First-principles data

monoclinic ordered Rb0.5K0.5Cu2Cl2I [Pm] (biaxially strained by +3% in the (100) plane) was studied in HSE06 hybrid DFT, where its longest distance from Cu to its first shell of neighbours equals 2.848 Å and its strain normal to the (100) plane equals -3.800 %. CuMnO2 [P-1] (+0.5% uniaxial strain along [100]) was studied in r2SCAN meta-GGA, where its longest distance from Cu to its first shell of neighbours equals 1.831 Å and its mean transverse strain equals -0.130 %. wurtzstannite Cu2ZnSnS4 (biaxially strained by +2.4% in the (010) plane) was studied in HSE06 hybrid DFT, where its longest distance from Cu to its first shell of neighbours equals 2.363 Å and its strain normal to the (010) plane equals -1.831 %. orthorhombic SrCuSe2 [Cmcm] (biaxially strained by -2.4% in the (001) plane) was studied in r2SCAN meta-GGA, where its longest distance from Cu to its first shell of neighbours equals 2.463 Å and its strain normal to the (001) plane equals 1.178 %. Within DFT (PBEsol), monoclinic CuCo2CrO4 [C2/m] (biaxially strained by +1.6% in the (001) plane) is found to have a longest distance from Cu to its first shell of neighbours of 1.896 Å and a strain normal to the (001) plane of -1.605 %. Within r2SCAN meta-GGA, orthorhombic CuC2N3 [Pnma] (biaxially strained by +1% in the (001) plane) is found to have a longest distance from Cu to its first shell of neighbours of 1.811 Å. orthorhombic Ca8Pd6CuAg [Fmm2] (biaxially strained by -4.5% in the (100) plane) was studied in r2SCAN meta-GGA, where its longest distance from Cu to its first shell of neighbours equals 2.491 Å and its strain normal to the (100) plane equals 5.422 %. Within r2SCAN meta-GGA, orthorhombic V4CuNi3 [Fmm2] is found to have a longest distance from Cu to its first shell of neighbours of 2.657 Å. Within r2SCAN meta-GGA, orthorhombic Sr2Cu3O5 [Cmmm] (uniaxial [100] strain of +0.8%) is found to have a longest distance from Cu to its first shell of neighbours of 1.975 Å and a mean transverse strain of -0.240 %. orthorhombic Cu2GeSe3 [Cmc21] (biaxially strained by -1% in the (010) plane) was studied in HSE06 hybrid DFT, where its longest distance from Cu to its first shell of neighbours equals 2.439 Å and its strain normal to the (010) plane equals 0.795 %. orthorhombic RhCu2Al4 [Cmmm] (biaxially strained by +2% in the (001) plane) was studied in r2SCAN meta-GGA, where its longest distance from Cu to its first shell of neighbours equals 3.106 Å and its strain normal to the (001) plane equals -1.446 %. Within r2SCAN meta-GGA, orthorhombic La2Cu2O5 [Pbam] (biaxially strained by -1.6% in the (100) plane) is found to have a longest distance from Cu to its first shell of neighbours of 1.960 Å and a strain normal to the (100) plane of 2.073 %.